DFT results

Crystal & Symmetry & Theory & Result & measured \\
\hline
O5Ti3 & C2/m, #12 & r2SCAN+U & density ρ 4.13 g/cm3; energy above the lowest-energy combination of other phases 32 meV/atom & density = 4.24 g/cm³ (monoclinic, X-ray density) \\
AlSSi & R-3m, #166 & r2SCAN+rVV10 & density ρ 2.25 g/cm3; energy above the lowest-energy combination of other phases 24 meV/atom; atomisation energy per atom 4.56 eV atom⁻¹ & - \\
K2SnTe4Zn & I-42m, #121 & r2SCAN+rVV10 & density ρ 4.93 g/cm3; energy above the lowest-energy combination of other phases -8 meV/atom; atomisation energy per atom 2.90 eV atom⁻¹ & - \\
CsSnBi & P63mc & r2SCAN & density ρ 5.79 g/cm3; energy above the lowest-energy combination of other phases 7 meV/atom; atomisation energy per atom 2.45 eV atom⁻¹ & - \\
AlHO & Cmmm & r2SCAN & density ρ 2.84 g/cm3; energy above the lowest-energy combination of other phases 98 meV/atom; atomisation energy per atom 4.69 eV atom⁻¹ & - \\
K3In3Ge12Si8 & Pm-3n & r2SCAN & density ρ 4.15 g/cm3; energy above the lowest-energy combination of other phases 20 meV/atom; atomisation energy per atom 3.70 eV atom⁻¹ & - \\
B4Ir2Rh3Sr2 & Fddd, #70 & r2SCAN & density ρ 9.64 g/cm3; energy above the lowest-energy combination of other phases 11 meV/atom; atomisation energy per atom 6.01 eV atom⁻¹; Fermi-level density of states 0.36 per eV per atom & - \\
AlIn3Se4 & P3m1, #156 & r2SCAN & density ρ 4.84 g/cm3; energy above the lowest-energy combination of other phases 60 meV/atom; atomisation energy per atom 3.32 eV atom⁻¹ & - \\
Cu7La8O19 & P-1, #2 & r2SCAN+U & density ρ 6.95 g/cm3; energy above the lowest-energy combination of other phases 26 meV/atom & - \\
Cs3CuO3 & P21/c, #14 & r2SCAN+U & density ρ 5.35 g/cm3; energy above the lowest-energy combination of other phases 58 meV/atom & - \\
BaCu2O4 & P4/mnc, #128 & r2SCAN+U & density ρ 4.95 g/cm3 & - \\
LiMo2O6 & P-1, #2 & r2SCAN+U & density ρ 4.86 g/cm3; energy above the lowest-energy combination of other phases 51 meV/atom & - \\
CMgY3 & Pm-3m, #221 & r2SCAN & density ρ 4.05 g/cm3; energy above the lowest-energy combination of other phases -2 meV/atom; atomisation energy per atom 4.64 eV atom⁻¹; Fermi-level density of states 0.41 per eV per atom & - \\
LiPtSe & F-43m & r2SCAN+rVV10 & density ρ 9.15 g/cm3; energy above the lowest-energy combination of other phases 362 meV/atom; atomisation energy per atom 3.97 eV atom⁻¹; Fermi-level density of states 0.49 per eV per atom & - \\
CdBe4Te5 & I-4m2 & r2SCAN+rVV10 & density ρ 5.32 g/cm3; energy above the lowest-energy combination of other phases 34 meV/atom; atomisation energy per atom 3.38 eV atom⁻¹ & - \\
AgAsCuP3 & P-1, #2 & r2SCAN+rVV10 & density ρ 5.26 g/cm3; atomisation energy per atom 3.57 eV atom⁻¹ & - \\